DFT results

AlTlTe2 (I4/mcm, no. 140), (100) slab | r²SCAN+rVV10 | surface energy: 0.3 J m⁻²
Be2Si5N8 (P-42m), (001) surface | DFT (r2SCAN) | surface energy: 2.8 J m⁻²
chalcopyrite ZnGeN2, (110) slab | r²SCAN+rVV10 | surface energy: 2.2 J m⁻²
AlGe8Sb (Imm2, no. 44), (010) slab | r²SCAN+rVV10 (remark: may be polar) | surface energy: 1.0 J m⁻²
Sn4CdTe5 (P3m1, no. 156), (01-12) slab | r²SCAN+rVV10 | surface energy: 0.4 J m⁻²
Zn4Zr5 (I4/mmm, no. 139), (105) slab | DFT (r2SCAN) | surface energy: 1.9 J m⁻²
PdTl2As4Se8 (C2/c, no. 15), (100) slab | r²SCAN+rVV10 | surface energy: 0.2 J m⁻²
TiZr2GeO8 (I-42m, no. 121), (112) slab | DFT (r2SCAN) | surface energy: 1.2 J m⁻²
KLaCd2Te2S2 (P-3m1), (01-14) surface | r²SCAN+rVV10 | surface energy: 0.5 J m⁻²
In2AgCa6 (P42/mnm, no. 136), (110) slab | DFT (r2SCAN) | surface energy: 0.6 J m⁻²
Lu2Si2O7 (P21/c, no. 14), (010) slab | DFT (r2SCAN) | surface energy: 1.2 J m⁻²
MoTi2C3 (P63/mmc, no. 194), (20-21) slab | DFT (r2SCAN) | surface energy: 2.8 J m⁻²
CuThPSe (P3m1, no. 156), (11-20) slab | DFT (r2SCAN) | surface energy: 0.9 J m⁻²
Nb4TiHf (P4/mmm, no. 123), (001) slab | DFT (r2SCAN) | surface energy: 1.9 J m⁻²
Zr2YN3 (P4/nmm, no. 129), (110) slab | DFT (r2SCAN) | surface energy: 1.3 J m⁻²
Cs4Fe3AuAl3H18 (P2/m), (100) surface, no spin | r²SCAN+rVV10 | surface energy: 0.2 J m⁻²
cubic GeTe, (100) slab | r²SCAN+rVV10 | surface energy: 0.4 J m⁻²
Li8Sb (P-3m1, no. 164), (20-23) slab | DFT (r2SCAN) | surface energy: 0.5 J m⁻²
SnGe2O6 (P42/mnm, no. 136), (201) slab | DFT (r2SCAN) | surface energy: 1.1 J m⁻²
GdAu3O6 (I41/a), (110) surface | DFT (r2SCAN) (remark: may be polar) | surface energy: 1.3 J m⁻²
TiSnCl6 (R3), (10-11) surface | r²SCAN+rVV10 | surface energy: 0.2 J m⁻²
cubic Laves phase Cr2Ta, (110) slab, without spin polarization | DFT (LDA) | surface energy: 3.7 J m⁻²
MoTe3O9 (P31c), (10-12) surface | r²SCAN+rVV10 | surface energy: 0.5 J m⁻²
In6Cu3TlGeTe13 (R3, no. 146), (3-1-21) slab | r²SCAN+rVV10 (remark: may be polar) | surface energy: 0.5 J m⁻²